Calculated properties

Hf4O in Pm-3m by SCAN+rVV10 -> density of electronic states g(E) within roughly 0.2 eV on either side of the Fermi level 0.670 states/eV per atom